Computed values

According to HSE06, a Cu-on-Au substitution (CuAu) in gold germanide (Au12Ge) (space group Im-3) (1/24 substitution) has a density of states N(E) averaged over approximately E_F ± 0.4 eV of 0.300 states/eV per atom. At the PBEsol level, Fe4YP11Se (space group Cm) shows a calculated E_gap (HOMO-LUMO) of 0.000 eV. At the r2SCAN+rVV10 level, a neutral In interstitial in Li2AgInCl6 (space group R3) (30-atom cell, from the pure elements) shows a defect formation energy of 1.67 eV. At the r2SCAN level, a neutral native Co interstitial (Co_{i}) in Ti-Co compound Ti5Co2 (space group C2/c) (28-site supercell) (remark: doubtful: the average over energy may be far from the value at the Fermi level itself, and can even change the other way) shows a density of states N(E) averaged over approximately E_F ± 0.4 eV of 0.873 states/eV per atom. At the r2SCAN level, the (110) surface of Ti3Fe2Pd (space group P4/mmm) (8.1 Å film) shows a calculated E_gap of 0.00 eV. According to PBEsol, the (110) facet of yttrium lutetium sulfide (YLuS3) (space group Cmcm) (7.1 Å slab) has an electron affinity (EA) of 4.26 eV. At the HSE06 level, the (110) delta-TaNO surface (9.7 Å slab) shows a calculated E_gap of 3.20 eV. In experiments on bulk TaNO (P21/c), the band gap is 2.5 eV (approximate value). According to GAM, a neutral Zn monovacancy (VZn) (site 4 of 4) in Zn4HgS3Se2 (space group Imm2) (30-atom supercell, elemental reference states) (remark: doubtful: it includes the strain energy of another functional's geometry) has a defect formation energy of 3.24 eV. At the HSE06 level, F substituting for O (site 1 of 2) in Na5NpO6 (space group C2/m) (1 in 18) (remark: doubtful) shows a calculated largest energy gap near the Fermi level of 2.878 eV. At the r2SCAN+D3(BJ)-ATM level, the (010) facet of hafnium copper germanide (Hf2CuGe) (space group P2_1/m) (5.6 Å slab) shows a work function Φ of 3.86 eV. According to mBEEF, the Au-Ag-Zn compound Au3Ag7Zn (space group P3) (remark: doubtful) has a density of states N(E) averaged over approximately E_F ± 0.4 eV of 0.239 states/eV per atom. According to PBEsol, the (101) facet of Fe-Cu-Al compound FeCu2Al4 (space group I4/mmm) (7.6 Å slab) has a surface energy of 1.69 J/m^2.